When La on Hf's site next to Ta on Hf's site in HfZrO4 (Pc) (polar orthorhombic phase, Hf and Zr in alternate (001) planes, charge 0) is calculated with DFT-r2SCAN (remark: such values missed their lab check, which had only other elements), the initial-state Zr 3d core-level binding energy shift relative to the pristine crystal for an atom 3.4 Å from the defect center is -0.21 eV.